Calculated properties

r2SCAN meta-GGA run on Y₅Ni₂Ga in No. 140 finished: occupation n_4d per Y atom = 2.1, occupied Y 4d band centre relative to EF = -1.60 eV, occupation n_3d per Ni atom = 8.9, occupied Ni 3d band centre relative to EF = -1.95 eV, occupation n_4s per Ga atom = 1.2, occupied Ga 4s band centre relative to EF = -6.18 eV
r2SCAN meta-GGA run on La₂PdPt₄Sb₃ in No. 115 finished: occupation n_5d per La atom = 2.1, occupied La 5d band centre relative to EF = -2.65 eV, occupation n_4f per La atom = 0.2, occupied La 4f band centre relative to EF = -1.91 eV, occupation n_4d per Pd atom = 9.4, occupied Pd 4d band centre relative to EF = -2.43 eV
r2SCAN+rVV10 run on C₁₃H₁₁N in No. 7 finished: occupation n_2p per C atom = 2.9, centre of gravity of the occupied C 2p states with respect to the top of the valence band = -4.88 eV, occupation n_1s per H atom = 0.7, centre of gravity of the occupied H 1s states with respect to the top of the valence band = -5.91 eV, occupation n_2p per N atom = 3.6, centre of gravity of the occupied N 2p states with respect to the top of the valence band = -3.53 eV
r2SCAN+rVV10 run on RbHC₄O₄Cl₆ in No. 15 finished: occupation n_4p per Rb atom = 6.0, centre of gravity of the occupied Rb 4p states with respect to the top of the valence band = -8.16 eV, occupation n_1s per H atom = 0.5, centre of gravity of the occupied H 1s states with respect to the top of the valence band = -8.19 eV, occupation n_2p per C atom = 2.0, centre of gravity of the occupied C 2p states with respect to the top of the valence band = -5.91 eV
r2SCAN+rVV10 run on LaYTe₃ in No. 63 finished: occupation n_5p per Te atom = 4.6, centre of gravity of the occupied Te 5p states with respect to the top of the valence band = -2.37 eV
r2SCAN meta-GGA run on Ni₆SiAs in No. 123 finished: occupation n_4p per As atom = 3.7, occupied As 4p band centre relative to EF = -5.99 eV
r2SCAN meta-GGA run on Ca₅Ti₂N₆ in No. 2 finished: occupation n_3d per Ti atom = 2.3, centre of gravity of the occupied Ti 3d states with respect to the top of the valence band = -1.93 eV, occupation n_2p per N atom = 4.5, centre of gravity of the occupied N 2p states with respect to the top of the valence band = -1.47 eV
r2SCAN+U run on LiTl4Ni4O12 in P1 finished: occupation n_6s per Tl atom = 0.8, centre of gravity of the occupied Tl 6s states with respect to the top of the valence band = -5.61 eV, occupation n_6p per Tl atom = 0.7, centre of gravity of the occupied Tl 6p states with respect to the top of the valence band = -3.54 eV, occupation n_3d per Ni atom = 8.1, centre of gravity of the occupied Ni 3d states with respect to the top of the valence band = -3.50 eV
r2SCAN+U+rVV10 run on Rb₃TiCl₄F₂ in No. 139 finished: occupation n_4p per Rb atom = 6.0, centre of gravity of the occupied Rb 4p states with respect to the top of the valence band = -10.59 eV, occupation n_3d per Ti atom = 2.1, centre of gravity of the occupied Ti 3d states with respect to the top of the valence band = -2.69 eV, occupation n_3p per Cl atom = 5.7, centre of gravity of the occupied Cl 3p states with respect to the top of the valence band = -2.98 eV
r2SCAN meta-GGA run on Mo₂CoRh in No. 47 finished: occupation n_4d per Mo atom = 5.2, occupied Mo 4d band centre relative to EF = -2.84 eV, occupation n_3d per Co atom = 7.7, occupied Co 3d band centre relative to EF = -2.33 eV, occupation n_4d per Rh atom = 8.2, occupied Rh 4d band centre relative to EF = -3.26 eV
r2SCAN+rVV10 run on C₂H₆F₃NOSi in No. 14 finished: occupation n_2p per C atom = 3.1, centre of gravity of the occupied C 2p states with respect to the top of the valence band = -3.91 eV, occupation n_2p per O atom = 4.6, centre of gravity of the occupied O 2p states with respect to the top of the valence band = -2.87 eV, occupation n_2p per F atom = 5.6, centre of gravity of the occupied F 2p states with respect to the top of the valence band = -4.23 eV
r2SCAN meta-GGA run on Ba2AgAu3In4 in P-4m2 finished: occupation n_5p per Ba atom = 6.0, occupied Ba 5p band centre relative to EF = -13.79 eV, occupation n_4d per Ag atom = 9.8, occupied Ag 4d band centre relative to EF = -5.06 eV, occupation n_5d per Au atom = 9.6, occupied Au 5d band centre relative to EF = -4.70 eV